Calculated properties

We ran r2SCAN meta-GGA on Ta5Fe4P4 in I4/m and found that its states at the Fermi level per eV per atom of its element (Ta 5d) is 0.40, its states at the Fermi level per eV per atom of its element (Fe 3d) is 0.90 and its states at the Fermi level per eV per atom of its element (P 3p) is 0.066.

We ran r2SCAN meta-GGA on Pd8In2As in P4/mmm and found that its states at the Fermi level per eV per atom of its element (Pd 4d) is 0.17, its states at the Fermi level per eV per atom of its element (In 5s) is 0.13, its states at the Fermi level per eV per atom of its element (In 5p) is 0.14, its states at the Fermi level per eV per atom of its element (As 4s) is 0.021 and its states at the Fermi level per eV per atom of its element (As 4p) is 0.28.

When Hf2CoIr in P4/mmm is calculated with r2SCAN meta-GGA, the states at the Fermi level per eV per atom of its element (Hf 5d) is 0.46, the states at the Fermi level per eV per atom of its element (Co 3d) is 0.15 and the states at the Fermi level per eV per atom of its element (Ir 5d) is 0.52.

When the Sr-Mg-Ag compound Sr2MgAg in No. 123 is calculated with r2SCAN meta-GGA, the states at the Fermi level per eV per atom of its element (Sr 4d) is 1.10 and the states at the Fermi level per eV per atom of its element (Ag 4d) is 0.033.